formula; symmetry; case; method; result
spinel ZnSc2O4; -; -; DFT-r2SCAN; lattice thermal conductivity in its best direction at 300 K by the Boltzmann equation in r2SCAN 15.31 W/(m K)
Ba2Ca2P2O; I4/mmm, #139; -; r2SCAN+rVV10; lattice thermal conductivity in its best direction at 300 K by the Boltzmann equation in r2SCAN 5.30 W/(m K)
scandium gallium oxide ScGaO3; C2/m, #12; temperature: 300; DFT-r2SCAN; "lattice thermal conductivity in its best direction at 300 K by the Boltzmann equation in r2SCAN 32.87 W/(m K); mean lattice thermal conductivity with one isotope of each element at 300 K by the Boltzmann equation in r2SCAN 22.70 W/(m K); share of the heat-carrying phonons' scattering that is by four-phonon collisions at 300 K by the Boltzmann equation in r2SCAN 3.7 %; free path beyond which half of the heat is carried at 300 K by the Boltzmann equation in r2SCAN 68.6 nm; lattice thermal conductivity along a at 300 K by the Boltzmann equation in r2SCAN 16.18 W/(m K); lattice thermal conductivity along b at 300 K by the Boltzmann equation in r2SCAN 32.87 W/(m K)"
magnesium vanadium nitride Mg5VN5; Pbcm, #57; -; DFT-r2SCAN; lattice thermal conductivity in its best direction at 300 K by the Boltzmann equation in r2SCAN 5.82 W/(m K)
orthorhombic zinc silicon nitride; Pna2_1, #33; -; DFT-r2SCAN; lattice thermal conductivity in its best direction at 300 K by the Boltzmann equation in r2SCAN 60.26 W/(m K)
ordered In0.75Ga0.25P; P-43m, #215; -; DFT-r2SCAN; lattice thermal conductivity in its best direction at 300 K by the Boltzmann equation in r2SCAN 48.95 W/(m K)
chalcopyrite silver aluminum telluride; -; temperature: 300; DFT-r2SCAN; "lattice thermal conductivity in its best direction at 300 K by the Boltzmann equation in r2SCAN 1.66 W/(m K); mean lattice thermal conductivity with one isotope of each element at 300 K by the Boltzmann equation in r2SCAN 1.64 W/(m K); share of the heat-carrying phonons' scattering that is by four-phonon collisions at 300 K by the Boltzmann equation in r2SCAN 24.0 %; free path beyond which half of the heat is carried at 300 K by the Boltzmann equation in r2SCAN 67.3 nm; lattice thermal conductivity along a at 300 K by the Boltzmann equation in r2SCAN 1.66 W/(m K); lattice thermal conductivity along b at 300 K by the Boltzmann equation in r2SCAN 1.66 W/(m K)"
rubidium zinc gold sulfide RbZnAuS2; Cccm, #66; temperature: 300; DFT-r2SCAN; "lattice thermal conductivity in its best direction at 300 K by the Boltzmann equation in r2SCAN 1.15 W/(m K); mean lattice thermal conductivity with one isotope of each element at 300 K by the Boltzmann equation in r2SCAN 0.84 W/(m K); share of the heat-carrying phonons' scattering that is by four-phonon collisions at 300 K by the Boltzmann equation in r2SCAN 20.6 %; free path beyond which half of the heat is carried at 300 K by the Boltzmann equation in r2SCAN 4.2 nm; lattice thermal conductivity along a at 300 K by the Boltzmann equation in r2SCAN 0.99 W/(m K); lattice thermal conductivity along b at 300 K by the Boltzmann equation in r2SCAN 0.36 W/(m K)"
MgAlON; Pca2_1, #29; -; DFT-r2SCAN; lattice thermal conductivity in its best direction at 300 K by the Boltzmann equation in r2SCAN 76.83 W/(m K)
copper cadmium aluminum telluride CuCd2AlTe4; I-42m, #121; -; r2SCAN+rVV10; lattice thermal conductivity in its best direction at 300 K by the Boltzmann equation in r2SCAN 4.58 W/(m K)
CdRh2S4; Fd-3m; -; DFT-r2SCAN; lattice thermal conductivity in its best direction at 300 K by the Boltzmann equation in r2SCAN 17.61 W/(m K)
cubic zinc selenide; -; -; DFT-r2SCAN; lattice thermal conductivity in its best direction at 300 K by the Boltzmann equation in r2SCAN 19.70 W/(m K)
Mg2Ge3O8; C2/m, #12; temperature: 300; DFT-r2SCAN; "lattice thermal conductivity in its best direction at 300 K by the Boltzmann equation in r2SCAN 27.68 W/(m K); mean lattice thermal conductivity with one isotope of each element at 300 K by the Boltzmann equation in r2SCAN 23.55 W/(m K); share of the heat-carrying phonons' scattering that is by four-phonon collisions at 300 K by the Boltzmann equation in r2SCAN 2.1 %; free path beyond which half of the heat is carried at 300 K by the Boltzmann equation in r2SCAN 97.1 nm; lattice thermal conductivity along a at 300 K by the Boltzmann equation in r2SCAN 21.18 W/(m K); lattice thermal conductivity along b at 300 K by the Boltzmann equation in r2SCAN 27.68 W/(m K)"
ZnInAsTe; R3m; -; DFT-r2SCAN; lattice thermal conductivity in its best direction at 300 K by the Boltzmann equation in r2SCAN 12.58 W/(m K)
alpha-zirconium sulfate; -; -; DFT-r2SCAN; lattice thermal conductivity in its best direction at 300 K by the Boltzmann equation in r2SCAN 1.49 W/(m K)
barium hafnium oxide Ba2Hf7O16; R-3, #148; -; DFT-r2SCAN; lattice thermal conductivity in its best direction at 300 K by the Boltzmann equation in r2SCAN 6.15 W/(m K)